Relaxed structures from a DFT study of these cases:
- an O vacancy with added 2 F near the interface of amorphous HfO2 on amorphous Al2O3
- an O vacancy near the interface of amorphous HfO2 on amorphous Al2O3

They can include metastable forms and reference structures, such as a clean host or a free molecule. Learned potentials proposed many of the starting structures, and made any amorphous part.

A periodic cell (Al52F2Hf40O157, charge +1, net moment 1 μB), relaxed in r2SCAN:
251
Lattice="11 0 0 0 11 0 0 0 23.3476" pbc="T T T"
Al 3.347 7.14 0.063
O 0.788 4.489 0.156
Hf 0.095 6.527 0.247
Hf 1.221 9.471 0.344
Hf 4.727 2.249 0.443
O 9.701 3.075 0.524
O 2.455 0.134 0.555
O 3.792 5.431 0.569
O 7.139 7.242 0.632
Hf 8.203 1.827 0.815
Hf 4.543 9.972 1.024
Hf 8.114 8.92 1.104
O 1.752 7.59 1.25
O 10.088 8.196 1.152
O 4.451 7.791 1.382
O 8.614 10.953 1.455
O 7.541 4.966 1.596
O 0.994 1.899 1.668
Hf 5.449 5.772 1.809
O 6.345 9.782 1.83
O 5.114 3.708 1.945
O 4.449 1.082 2.015
O 10.266 5.639 2.046
Hf 0.109 3.729 2.134
O 0.895 9.861 2.35
O 7.102 1.737 2.616
Hf 2.326 0.652 2.742
O 3.468 9.875 2.74
O 1.724 4.348 2.993
Hf 10.79 8.233 3.111
Hf 3.014 7.923 3.15
O 8.509 9.013 3.174
Hf 8.513 5.253 3.354
O 4.066 6.228 3.411
Hf 7.402 10.859 3.367
O 9.577 3.449 3.521
O 6.681 6.47 3.469
Hf 5.293 2.546 3.639
O 1.3 7.074 3.761
O 3.455 1.758 4.098
O 9.532 6.953 4.182
O 7.09 3.933 4.301
O 9.003 0.514 4.438
O 1.224 0.808 4.416
O 4.513 4.138 4.562
Hf 2.616 5.07 4.57
Hf 7.598 7.94 4.759
O 6.425 9.703 4.753
O 10.878 9.075 4.949
Hf 8.42 2.45 5.002
O 6.477 1.48 5.101
O 3.292 8.298 5.108
Hf 5.811 5.549 5.35
Hf 10.747 0.027 5.467
O 1.84 3.486 5.565
O 7.881 5.951 5.582
O 5.864 7.514 5.853
Hf 2.589 1.56 6.012
O 4.134 0.139 6.091
O 10.18 5.044 6.093
O 1.45 6.021 6.109
Hf 10.662 7.157 6.078
Hf 4.736 9.218 6.063
O 10.287 1.994 6.169
O 8.7 8.534 6.289
O 3.929 5.599 6.514
O 4.285 2.634 6.692
O 1.414 10.994 6.809
O 8.183 3.161 6.85
Hf 5.671 1.123 7.144
Hf 0.723 4.147 7.123
O 6.378 5.027 7.3
O 1.024 8.188 7.341
O 7.747 0.722 7.429
Hf 8.484 5.09 7.362
O 9.931 10.56 7.406
Hf 2.707 6.968 7.572
Hf 7.966 9.713 7.715
O 5.938 10.046 7.693
O 1.704 2.446 7.853
O 9.819 6.75 7.898
O 3.785 8.669 7.888
Hf 9.4 1.751 8.043
Hf 4.749 4.099 7.966
Hf 0.682 9.941 8.346
O 10.098 3.823 8.474
O 1.8 5.317 8.476
F 7.454 7.628 8.501
O 6.021 2.559 8.566
O 4.064 0.839 8.825
O 4.388 5.978 9.151
O 10.968 0.876 9.348
O 3.669 3.398 9.548
O 8.069 5.473 9.477
O 8.597 9.654 9.6
Hf 4.291 9.861 9.562
Hf 2.183 1.678 9.685
O 2.106 10.447 9.679
Hf 9.464 7.375 9.79
O 8.66 2.161 9.891
O 0.05 8.606 9.919
O 2.268 7.317 10.015
Hf 6.249 6.468 10.073
Hf 2.745 5.167 10.232
O 5.778 8.482 10.179
Hf 5.293 2.135 10.447
O 5.818 0.072 10.518
Hf 9.237 4.001 10.495
O 1.474 3.67 10.575
O 5.798 4.268 10.598
O 10.324 5.936 10.944
Hf 7.214 9.746 11.107
Hf 10.161 0.819 11.246
O 8.071 7.691 11.227
O 3.559 1.559 11.265
O 3.473 9.093 11.269
Hf 1.499 8.911 11.441
O 1.179 1.359 11.671
O 10.236 2.804 11.801
O 8.199 0.443 11.865
O 8.15 4.314 12.132
O 6.209 6.256 12.072
O 10.882 10.076 12.12
Al 0.927 3.204 12.169
F 3.113 5.717 12.205
Al 6.377 4.373 12.268
O 5.958 2.526 12.5
Al 10.72 6.186 12.681
Al 2.671 1.187 12.757
O 1.123 7.356 12.783
Al 7.451 7.257 12.947
O 7.028 9.08 13.019
O 0.586 4.72 13.112
O 2.057 10.416 13.264
Al 8.232 1.348 13.399
O 2.201 2.877 13.408
O 9.054 6.334 13.486
O 4.18 0.628 13.626
O 9.929 0.845 13.64
Al 2.71 6.64 13.72
Al 0.321 10.681 13.896
Al 5.489 1.699 14.015
O 6.592 4.571 14.041
Al 8.366 4.583 14.03
O 3.485 8.206 14.055
O 6.907 0.608 14.344
O 8.693 2.841 14.266
Al 3.559 10.022 14.283
O 4.337 5.875 14.476
Al 6.825 9.812 14.622
Al 1.506 4.068 14.696
O 6.747 7.271 14.732
O 0.871 1.177 14.987
Al 10.276 2.14 14.976
Al 4.908 7.55 15.011
O 1.909 5.829 15.106
Al 5.32 4.624 15.209
O 5.194 9.511 15.243
O 10.772 9.643 15.219
O 5.139 2.8 15.402
O 10.844 3.814 15.41
O 8.167 9.245 15.627
O 8.455 5.211 15.815
O 3.092 10.809 15.811
Al 8.181 7.348 15.891
O 2.405 3.209 16.022
Al 2.226 1.348 16.081
O 9.961 7.11 16.203
O 9.575 1.202 16.293
Al 9.31 10.404 16.397
Al 10.245 5.21 16.47
Al 0.061 8.463 16.51
O 4.323 7.35 16.678
Al 2.265 6.258 16.843
O 5.841 4.909 16.918
Al 4.355 10.307 17.03
Al 5.496 2.381 17.156
O 1.634 7.936 17.158
O 7.238 2.856 17.341
Al 7.634 4.67 17.335
O 5.332 0.71 17.392
O 0.713 5.541 17.399
O 7.367 7.17 17.492
Al 8.487 1.653 17.577
O 10.36 9.695 17.651
O 8.021 10.969 17.65
O 2.53 1.553 17.784
Al 2.557 3.393 17.81
Al 5.621 7.608 17.822
O 3.201 5.186 17.924
O 9.592 4.381 17.959
O 5.534 9.324 18.03
O 2.978 10.068 18.233
O 4.425 3.17 18.44
Al 4.915 4.979 18.494
Al 2.134 8.654 18.706
Al 6.863 10.249 18.719
O 1.182 3.546 18.967
O 9.129 2.052 19.137
Al 0.159 5.045 19.062
O 7.616 5.126 19.08
O 5.335 6.587 19.204
Al 2.71 0.502 19.282
Al 8.02 6.971 19.283
Al 10.711 10.373 19.253
O 9.742 6.873 19.528
O 7.655 8.851 19.522
O 0.874 0.631 19.561
Al 8.822 3.84 19.596
O 0.694 8.982 19.691
O 1.127 6.238 20.016
O 3.07 7.908 19.974
O 6.72 0.422 20.121
Al 1.017 2.301 20.209
O 2.768 1.986 20.32
O 5.375 4.434 20.308
Al 3.998 3.201 20.416
O 9.468 10.777 20.405
Al 8.283 1.276 20.545
Al 0.021 7.554 20.475
O 10.274 4.216 20.56
O 3.792 10.632 20.578
Al 2.707 6.302 20.815
O 7.851 3.043 20.879
Al 5.747 6.091 21.013
O 7.298 6.965 21.033
O 3.005 4.525 21.154
Al 7.278 8.709 21.235
Al 4.002 8.873 21.172
Al 5.308 0.288 21.28
O 5.087 2.232 21.454
O 5.688 9.357 21.553
Al 6.403 3.487 21.672
O 4.347 6.959 21.751
O 0.502 2.402 21.92
O 0.123 8.084 22.188
Al 9.573 10.626 22.152
O 8.515 1.015 22.319
Al 10.404 3.854 22.356
O 6.403 5.095 22.461
O 1.978 6.342 22.478
O 8.429 9.295 22.451
O 9.485 5.536 22.736
O 3.151 8.941 22.827
Al 2.546 4.542 22.931
O 0.124 10.943 22.889
O 5.21 0.356 23.06
Al 1.374 1.523 23.279
O 6.654 2.708 23.313
O 2.856 2.775 23.255
Al 7.82 5.73 23.331

A periodic cell (Al52F2Hf40O157, charge +2), relaxed in r2SCAN:
251
Lattice="11 0 0 0 11 0 0 0 23.3476" pbc="T T T"
Al 3.315 7.168 0.018
O 0.755 4.512 0.152
Hf 0.051 6.545 0.283
Hf 1.206 9.494 0.292
Hf 4.695 2.275 0.434
O 2.444 0.152 0.547
O 9.66 3.09 0.514
O 3.773 5.454 0.52
O 7.07 7.229 0.657
Hf 8.171 1.835 0.778
Hf 8.016 8.935 1.045
Hf 4.485 10.002 1.019
O 9.983 8.184 1.148
O 1.775 7.623 1.165
O 4.404 7.842 1.347
O 8.593 10.974 1.466
O 7.475 4.942 1.551
O 0.971 1.9 1.662
Hf 5.371 5.806 1.816
O 6.299 9.837 1.792
O 5.07 3.733 1.945
O 4.401 1.116 2.021
O 10.171 5.581 1.997
Hf 0.055 3.716 2.124
O 0.837 9.922 2.284
O 7.051 1.765 2.58
Hf 2.324 0.708 2.756
O 3.424 9.899 2.78
O 1.685 4.371 2.923
Hf 2.856 7.955 3.072
Hf 10.592 8.49 3.111
O 8.406 9.046 3.143
Hf 8.457 5.239 3.259
O 3.888 6.257 3.3
Hf 7.403 10.913 3.345
O 9.55 3.454 3.527
O 6.595 6.407 3.494
Hf 5.291 2.559 3.628
O 1.077 7.3 3.58
O 3.452 1.843 4.123
O 9.363 6.967 4.121
O 7.128 3.999 4.385
O 8.968 0.58 4.477
O 1.261 0.841 4.451
Hf 2.641 4.995 4.499
O 4.547 4.16 4.558
Hf 7.418 7.926 4.675
O 6.309 9.737 4.652
O 10.701 9.216 4.958
O 6.474 1.546 5.135
Hf 8.402 2.526 5.078
O 3.104 8.301 5.175
Hf 10.754 0.142 5.498
O 1.839 3.47 5.548
Hf 5.733 5.498 5.585
O 1.227 6.039 5.747
O 7.75 6.129 5.831
O 5.706 7.551 5.787
O 4.185 0.26 6.011
Hf 10.364 7.193 6.02
Hf 4.688 9.323 5.963
Hf 2.641 1.635 6.111
O 10.002 5.067 6.124
O 10.264 2.099 6.201
O 8.548 8.624 6.166
O 3.793 5.776 6.303
O 1.419 0.051 6.857
Hf 2.535 7.185 6.946
O 4.372 2.814 6.983
O 8.084 3.162 6.958
Hf 0.64 4.205 6.992
Hf 5.652 1.261 7.192
O 0.773 8.253 7.183
O 9.892 10.642 7.406
O 6.25 5.011 7.495
Hf 8.394 5.1 7.525
O 7.72 0.811 7.559
Hf 7.939 9.828 7.574
O 5.885 10.039 7.585
O 1.578 2.474 7.822
O 9.545 6.916 7.844
O 3.66 8.683 7.795
Hf 9.429 1.808 8.107
O 1.605 5.625 8.194
O 10.109 3.839 8.427
Hf 0.616 9.936 8.368
O 3.883 0.759 8.563
Hf 4.993 4.075 8.782
O 6.025 2.333 8.948
O 8.446 9.212 9.35
O 10.98 0.81 9.377
Hf 4.304 9.908 9.37
O 3.201 3.497 9.515
Hf 2.252 1.63 9.562
O 8.365 5.465 9.557
O 4.271 5.86 9.646
O 2.121 10.365 9.691
Hf 9.483 7.334 9.843
O 0.13 8.591 9.903
O 8.905 2.212 10.041
Hf 2.275 5.298 10.017
O 5.766 8.424 10.122
O 5.952 10.916 10.258
O 0.862 3.931 10.524
Hf 9.613 4.099 10.537
O 2.364 7.206 10.685
O 5.667 3.867 10.834
Hf 5.71 1.796 10.91
O 10.465 6.037 11.046
Hf 7.297 9.58 11.036
O 3.783 1.509 11.172
Hf 4.495 7.284 11.18
O 3.675 9.236 11.209
Hf 10.21 0.948 11.334
Hf 1.584 9.009 11.422
O 1.349 1.534 11.514
O 8.42 7.826 11.457
O 8.244 0.294 11.773
O 8.245 4.387 12.094
Al 6.51 4.672 12.101
F 3.093 5.274 12.118
O 6.178 6.395 12.069
O 10.969 10.177 12.07
O 10.29 2.837 12.151
Al 0.994 3.311 12.179
Al 2.779 1.232 12.668
O 6.474 2.001 12.787
Al 10.661 6.332 12.772
Al 7.518 7.267 12.923
O 0.964 7.542 12.913
O 6.921 9.023 12.927
O 0.812 4.968 13.147
O 3.813 7.45 13.199
O 2.111 10.503 13.189
Al 8.098 1.234 13.393
O 2.235 2.896 13.396
Al 2.338 6.426 13.377
O 4.224 0.634 13.594
O 9.872 0.773 13.644
O 9.038 6.303 13.589
O 6.559 4.437 13.906
Al 0.335 10.654 13.881
Al 8.376 4.473 13.992
Al 5.615 1.405 14.246
O 8.629 2.742 14.328
Al 3.483 10.065 14.371
O 6.991 0.309 14.561
O 4.45 5.491 14.599
Al 6.759 9.515 14.611
Al 1.604 4.053 14.72
O 6.742 7.215 14.673
Al 4.823 7.316 14.737
Al 10.261 2.083 14.922
O 5.026 9.208 14.854
O 0.903 1.144 14.969
F 2.485 8.756 14.981
O 2.152 5.797 15.072
O 10.722 9.622 15.181
O 10.879 3.795 15.297
Al 5.489 4.322 15.292
O 5.307 2.556 15.579
O 8.158 9.083 15.633
O 8.445 5.125 15.789
Al 8.226 7.218 15.817
O 3.37 0.068 15.857
O 2.464 3.205 16.04
Al 2.227 1.397 16.096
O 10.028 7.026 16.149
O 9.659 1.161 16.309
Al 9.278 10.341 16.345
Al 10.284 5.163 16.405
Al 0.104 8.431 16.447
O 4.26 7.147 16.495
Al 2.459 6.3 16.802
O 5.884 4.78 16.973
O 0.81 5.458 17.287
O 1.595 7.842 17.25
Al 4.218 10.414 17.253
Al 5.593 2.3 17.374
Al 7.676 4.689 17.381
O 7.364 7.026 17.409
O 7.319 2.824 17.476
Al 8.589 1.617 17.593
Al 5.597 7.513 17.639
O 10.361 9.645 17.611
O 8.014 10.961 17.603
O 5.397 0.63 17.781
O 2.512 1.557 17.817
Al 2.575 3.403 17.831
O 5.462 9.241 17.758
O 9.627 4.429 17.954
O 3.229 5.168 17.975
O 2.807 10.081 18.26
O 4.415 3.126 18.496
Al 4.932 4.944 18.527
Al 6.703 10.328 18.578
Al 2.027 8.623 18.756
O 1.173 3.562 18.943
Al 0.173 5.065 19.006
O 7.645 5.12 19.126
O 5.357 6.596 19.113
O 9.219 2.029 19.165
Al 7.948 7.008 19.247
Al 10.649 10.362 19.215
Al 2.589 0.529 19.342
O 7.476 8.874 19.38
O 9.669 6.955 19.514
O 0.773 0.662 19.559
Al 8.836 3.817 19.608
O 0.636 9.011 19.754
O 1.08 6.287 19.962
O 3.057 7.915 19.951
O 6.708 0.396 20.129
Al 0.895 2.343 20.211
O 5.329 4.463 20.302
O 2.663 2.012 20.362
Al 3.932 3.204 20.434
O 9.399 10.713 20.378
Al 8.265 1.243 20.524
O 10.296 4.209 20.545
Al 10.945 7.568 20.497
O 3.762 10.659 20.531
O 7.811 3.008 20.826
Al 2.664 6.313 20.786
Al 5.736 6.129 20.989
O 7.256 7.046 20.997
O 2.952 4.543 21.131
Al 7.226 8.801 21.124
Al 3.974 8.889 21.148
Al 5.279 0.306 21.268
O 5.048 2.245 21.429
O 5.639 9.394 21.538
Al 6.38 3.495 21.633
O 4.323 6.975 21.716
O 0.451 2.418 21.94
Al 9.554 10.608 22.124
O 0.067 8.099 22.208
O 8.519 1.016 22.3
Al 10.383 3.883 22.363
O 6.42 5.111 22.389
O 1.934 6.359 22.439
O 8.356 9.315 22.412
O 9.456 5.558 22.71
O 3.12 8.977 22.774
O 0.107 10.954 22.843
Al 2.503 4.569 22.914
O 5.158 0.383 23.05
O 2.828 2.801 23.24
Al 1.355 1.541 23.269
O 6.619 2.722 23.279
Al 7.786 5.743 23.311

A periodic cell (Al52F2Hf40O157), relaxed in r2SCAN:
251
Lattice="11 0 0 0 11 0 0 0 23.3476" pbc="T T T"
Al 3.298 7.174 0.022
O 0.739 4.517 0.154
Hf 0.033 6.55 0.29
Hf 1.19 9.5 0.293
Hf 4.689 2.284 0.429
O 2.43 0.16 0.542
O 9.649 3.086 0.513
O 3.755 5.462 0.523
O 7.048 7.233 0.656
Hf 8.158 1.831 0.775
Hf 4.468 10.007 1.017
Hf 7.998 8.94 1.051
O 1.758 7.631 1.167
O 9.961 8.182 1.153
O 4.39 7.853 1.344
O 8.585 10.969 1.454
O 7.466 4.955 1.574
O 0.963 1.912 1.67
Hf 5.355 5.813 1.823
O 6.282 9.847 1.79
O 5.059 3.738 1.934
O 4.389 1.121 2.012
O 10.155 5.581 2.007
Hf 0.038 3.73 2.135
O 0.82 9.93 2.278
O 7.033 1.755 2.556
Hf 2.329 0.729 2.763
O 3.407 9.908 2.778
O 1.663 4.378 2.948
Hf 2.829 7.966 3.089
Hf 10.57 8.505 3.116
O 8.382 9.047 3.146
Hf 8.434 5.244 3.307
O 3.853 6.266 3.284
Hf 7.378 10.914 3.362
O 9.54 3.459 3.543
O 6.567 6.412 3.491
Hf 5.3 2.579 3.627
O 1.052 7.32 3.593
O 3.46 1.859 4.124
O 9.371 6.981 4.113
O 8.976 0.564 4.45
O 1.269 0.845 4.45
O 7.095 3.949 4.354
O 4.555 4.189 4.543
Hf 2.651 4.994 4.514
O 6.291 9.714 4.644
Hf 7.415 7.909 4.689
O 10.69 9.217 4.967
O 6.484 1.495 5.091
Hf 8.398 2.499 5.07
O 3.106 8.288 5.182
Hf 10.766 0.141 5.503
O 1.851 3.467 5.557
Hf 5.749 5.489 5.615
O 7.773 6.049 5.746
O 1.268 6.044 5.766
O 5.718 7.54 5.815
O 4.184 0.246 6.008
Hf 10.395 7.183 6.013
Hf 4.685 9.307 5.967
Hf 2.655 1.635 6.131
O 10.056 5.073 6.144
O 10.254 2.08 6.18
O 8.535 8.605 6.176
O 3.808 5.761 6.34
O 1.425 0.03 6.844
O 8.087 3.169 6.932
O 4.4 2.811 6.958
Hf 0.678 4.202 7.024
Hf 2.55 7.162 6.997
Hf 5.644 1.256 7.187
O 0.791 8.239 7.188
O 9.897 10.628 7.397
O 7.725 0.808 7.512
O 6.28 5.033 7.523
Hf 8.424 5.102 7.507
Hf 7.946 9.823 7.58
O 5.893 10.035 7.584
O 1.583 2.461 7.825
O 9.549 6.93 7.833
O 3.671 8.685 7.795
Hf 9.429 1.798 8.097
O 1.626 5.61 8.236
O 10.125 3.816 8.416
Hf 0.633 9.929 8.37
O 3.887 0.769 8.554
Hf 5.011 4.075 8.789
O 6.035 2.326 8.935
O 10.964 0.786 9.364
O 8.473 9.223 9.355
Hf 4.304 9.925 9.362
O 3.227 3.503 9.533
O 8.413 5.455 9.548
Hf 2.26 1.649 9.57
O 4.297 5.829 9.685
O 2.132 10.373 9.674
Hf 9.517 7.311 9.853
O 0.148 8.587 9.911
O 8.866 2.202 9.998
Hf 2.29 5.287 10.078
O 5.788 8.428 10.095
O 5.972 10.914 10.247
O 0.891 3.858 10.528
Hf 9.63 4.06 10.539
O 2.437 7.258 10.548
O 5.713 3.865 10.829
Hf 5.732 1.796 10.897
O 10.542 6.022 11.029
Hf 7.309 9.566 11.034
O 3.805 1.508 11.171
Hf 4.539 7.311 11.17
O 3.698 9.272 11.198
Hf 10.215 0.851 11.308
O 8.443 7.825 11.444
Hf 1.624 8.953 11.44
O 1.362 1.458 11.513
O 8.255 0.275 11.764
O 6.231 6.402 12.034
O 10.261 2.706 12.082
O 8.293 4.38 12.084
Al 6.555 4.676 12.105
O 10.99 10.113 12.101
Al 0.964 3.211 12.188
F 3.022 5.388 12.181
Al 2.807 1.198 12.666
O 6.506 2.011 12.759
Al 10.775 6.248 12.786
Al 7.569 7.255 12.929
O 1.144 7.412 12.893
O 6.952 9.022 12.938
O 0.636 4.739 13.152
O 3.979 7.63 13.183
O 2.133 10.477 13.214
Al 8.132 1.258 13.377
O 2.249 2.846 13.387
O 4.273 0.596 13.572
O 9.101 6.301 13.57
Al 2.651 6.501 13.615
O 9.868 0.726 13.667
O 6.595 4.468 13.899
Al 0.346 10.642 13.898
Al 8.392 4.476 14.003
Al 5.631 1.442 14.217
O 8.662 2.744 14.317
Al 3.528 10.03 14.355
O 4.314 5.615 14.509
O 7.015 0.354 14.553
Al 6.799 9.571 14.607
Al 1.523 4.062 14.699
O 6.784 7.202 14.672
Al 4.908 7.348 14.791
Al 10.253 2.07 14.941
F 2.571 8.655 14.94
O 0.889 1.141 14.967
O 5.093 9.264 14.958
O 1.914 5.82 15.099
Al 5.379 4.443 15.167
O 10.757 9.606 15.205
O 10.854 3.75 15.393
O 5.253 2.63 15.493
O 8.174 9.102 15.631
O 3.32 0.046 15.825
O 8.45 5.143 15.8
Al 8.221 7.228 15.844
O 2.438 3.224 16.019
Al 2.222 1.413 16.073
O 9.998 7.035 16.201
O 9.652 1.151 16.327
Al 10.287 5.162 16.447
Al 9.283 10.346 16.356
O 4.279 7.193 16.522
Al 0.082 8.419 16.48
Al 2.367 6.281 16.803
O 5.841 4.788 16.905
O 1.589 7.871 17.247
Al 4.225 10.417 17.204
Al 5.551 2.354 17.282
Al 7.632 4.672 17.343
O 7.29 2.827 17.422
O 0.78 5.463 17.356
O 7.327 7.078 17.418
Al 8.555 1.622 17.58
O 10.345 9.649 17.631
O 8 10.961 17.606
O 5.385 0.672 17.684
Al 5.563 7.554 17.669
O 2.497 1.571 17.798
Al 2.533 3.425 17.812
O 5.434 9.277 17.845
O 9.611 4.41 17.976
O 3.202 5.179 17.969
O 2.817 10.095 18.241
O 4.401 3.144 18.471
Al 4.914 4.963 18.486
Al 6.694 10.344 18.589
Al 2.034 8.642 18.744
O 1.169 3.538 18.98
Al 0.173 5.03 19.017
O 7.6 5.125 19.086
O 5.33 6.601 19.124
O 9.173 2.036 19.154
Al 7.92 7.011 19.236
Al 10.646 10.364 19.226
Al 2.603 0.532 19.318
O 7.468 8.895 19.401
O 9.629 6.997 19.542
O 0.783 0.653 19.566
Al 8.81 3.839 19.59
O 0.64 9.013 19.755
O 1.048 6.273 19.99
O 3.036 7.915 19.953
O 6.68 0.421 20.119
Al 0.93 2.32 20.228
O 5.314 4.465 20.293
O 2.686 1.991 20.368
Al 3.929 3.212 20.411
O 9.395 10.731 20.381
Al 8.245 1.26 20.517
Al 10.93 7.573 20.496
O 3.761 10.648 20.524
O 10.257 4.222 20.558
O 7.797 3.026 20.826
Al 2.642 6.312 20.785
Al 5.711 6.126 20.977
O 7.229 7.039 20.993
O 2.94 4.54 21.134
Al 7.211 8.788 21.133
Al 3.966 8.887 21.145
Al 5.261 0.311 21.266
O 5.036 2.256 21.432
Al 6.363 3.506 21.627
O 5.63 9.395 21.553
O 4.306 6.979 21.718
O 0.45 2.424 21.943
Al 9.533 10.614 22.126
O 0.056 8.106 22.214
O 8.491 1.018 22.293
Al 10.366 3.888 22.361
O 6.397 5.116 22.396
O 1.921 6.362 22.444
O 8.344 9.314 22.414
O 9.435 5.564 22.726
O 3.105 8.983 22.772
O 0.084 10.961 22.849
Al 2.49 4.575 22.913
O 5.146 0.389 23.047
Al 1.346 1.551 23.28
O 6.614 2.73 23.275
O 2.817 2.809 23.251
Al 7.765 5.739 23.328
